Within SevenNet-0 (machine-learned potential), SnGe2O6 (C222) is found to have a ΔEf of -1.51 eV per atom.
Zr4CP4 (I4/mmm) was studied in DFT (PBEsol), where its ΔEf equals -0.53 eV per atom.
hafnium silicate (P-6m2) was studied in DFT (PBEsol), where its ΔEf equals -3.11 eV per atom. Experimentally, HfSiO4 (hafnon (zircon structure), I41/amd) has a formation enthalpy of -2050.6 kJ/mol, or -3.5422 eV/atom (298 K, drop solution calorimetry).
AlScInN3 (C2/c) (C2-ordered, unlike-pair fraction 71%) was studied in vdW-DF-C09 (remark: doubtful: it includes the strain energy of another functional's geometry), where its ΔEf equals -1.25 eV per atom.
Within PBE+rVV10L, PtOTe (P3m1) is found to have a ΔEf of -0.29 eV per atom.
Within DFT (PBEsol), TiNb3Co8 (P-4m2) is found to have a ΔEf of -0.24 eV per atom.
Within DFT (PBEsol), L12 TaIr3 is found to have a ΔEf of -0.69 eV per atom.
IrCoSi2 (Pmn21) was studied in DFT (PBEsol), where its ΔEf equals -0.65 eV per atom.
Within rSCAN, a sheet of Pt3SSe2Te3 (remark: doubtful: it includes the strain energy of another functional's geometry) is found to have a ΔEf of -0.36 eV per atom.
ordered PbS0.25Se0.25Te0.5 (Pmm2) was studied in PET-MAD-S 1.6 (machine-learned potential), where its ΔEf equals -0.58 eV per atom.
Within SCAN, Sn3MoSe4Te4 (P3m1) (remark: doubtful: it includes the strain energy of another functional's geometry) is found to have a ΔEf of -0.04 eV per atom.
Within PBEsol+SOC, TiWAl6 (Cmmm) (remark: doubtful: it includes the strain energy of another functional's geometry) is found to have a ΔEf of -0.29 eV per atom.
Within DFT-LDA, LaLuTa2O8 (P2) (remark: doubtful: it includes the strain energy of another functional's geometry) is found to have a ΔEf of -3.54 eV per atom.
Within DFT (PBEsol), B2 CoFe (Pm-3m) is found to have a ΔEf of -0.05 eV per atom.
VNbO4 (I-4m2) (ferromagnetic order) was studied in PBE+rVV10L (remark: doubtful: it includes the strain energy of another functional's geometry), where its ΔEf equals -2.54 eV per atom.
Within DFT (PBE), Ti2CSn MAX phase (P63/mmc) is found to have a ΔEf of -0.76 eV per atom.
Within optB88-vdW, TaTi3Si3Ge (Pm) is found to have a ΔEf of -0.34 eV per atom.
Within DFT (PBE), La2ScAlO6 (P4/mmm) (remark: doubtful: it includes the strain energy of another functional's geometry) is found to have a ΔEf of -3.25 eV per atom.
Within RPBE, hexagonal zinc telluride (P63mc) (B4-type starting model) (remark: doubtful: it includes the strain energy of another functional's geometry) is found to have a ΔEf of -0.46 eV per atom. Measurements on ZnTe (F-43m) find a formation enthalpy of -0.609 eV/atom (298 K).
LuGa3O6 (Cm) was studied in MACE-MPA-0+D3(BJ) (machine-learned potential), where its ΔEf equals -2.51 eV per atom.
Within r2SCAN+D3(BJ), Sn3TiS4Se4 (P-3m1) is found to have a ΔEf of -0.71 eV per atom.
Within MS2, BiSbS3 (R3m) (remark: doubtful: it includes the strain energy of another functional's geometry) is found to have a ΔEf of -0.29 eV per atom.
Within DFT (PBE), Hf2SnO6 (I4/mmm) (remark: doubtful: it includes the strain energy of another functional's geometry) is found to have a ΔEf of -2.82 eV per atom.
Within r2SCAN meta-GGA, Nb3WO8 (Cmmm) is found to have a ΔEf of -2.60 eV per atom.
HfVN2 (P-3m1) was studied in revPBE (remark: doubtful: it includes the strain energy of another functional's geometry), where its ΔEf equals -1.13 eV per atom.
Within DFT (PBE), SnC2O6 (C222) (remark: doubtful: it includes the strain energy of another functional's geometry) is found to have a ΔEf of -0.73 eV per atom.
Hf2Nb3N5 (R-3m) was studied in DFT (PBE) (remark: doubtful: it includes the strain energy of another functional's geometry), where its ΔEf equals -1.25 eV per atom.
Within DFT (PBE), In2AlPAs2 (I-4m2) is found to have a ΔEf of -0.31 eV per atom.
Pb5CdS4Se2 (Amm2) was studied in DFT-LDA (remark: doubtful: it includes the strain energy of another functional's geometry), where its ΔEf equals -0.46 eV per atom.
Co3PtSi4 (R3) was studied in PET-OMat-S (machine-learned potential), where its ΔEf equals -0.52 eV per atom.
Within DFT (PBEsol), Zr3Si3N8 (Pm) (remark: doubtful: it includes the strain energy of another functional's geometry) is found to have a ΔEf of -1.17 eV per atom.
Within r2SCAN+rVV10, BaAl2HfO6 (P4/mmm) is found to have a ΔEf of -3.21 eV per atom.